B2 YZn (Pm-3m), Li substituting for Zn, 1 in 16 by DFT (PBEsol) → substitution energy 0.74 eV
Sr3Zn8Ga3 (P-1), neutral Zn vacancy (6-fold site), 28-atom cell, from the pure elements by r2SCAN meta-GGA → E_form 0.71 eV
orthorhombic Al3Ga2PAs4(010) slab (Imm2, no. 44), 8.0 Å slab by mBEEF → E_vac − E_CBM 4.18 eV
orthorhombic Gd2B3C2 (Cmmm, no. 65) by DFT (PBEsol) → electronic density of states near the Fermi level (within about 0.2 eV) 0.327 states/eV per atom, spin polarization near the Fermi level -6.04 %, max. atomic spin moment m_s 6.924 μB